Simulation summary

PBEsol run on tetragonal Ti3Cu4 (#139), uniaxial strain ε = -0.8% along [001] finished: magnetization M = 0.0 μ_B/atom
PBEsol run on FeAg3F7 (Cmmm), +3.6% shear strain between [100] and [001] finished: magnetization M = 0.4 μ_B/atom
HSE06 run on trigonal NaAgBaCoV2O8 (#156) finished: magnetization M = 0.2 μ_B/atom
LDA run on tetragonal Ce2Pt4ZnSn3 (#115) finished: magnetization M = 0.2 μ_B/atom
ωB97X run on tetragonal EuCuSF (#129) finished: magnetization M = 1.8 μ_B/atom
WC run on Fe6Co2MnNi (P4mm) finished: magnetization M = 2.0 μ_B/atom
PBEsol run on tetragonal VMoCo8 (#83) finished: magnetization M = 0.7 μ_B/atom
TASK run on Nb2V2S5Se3 (P3m1), at 3 GPa finished: magnetization M = 0.2 μ_B/atom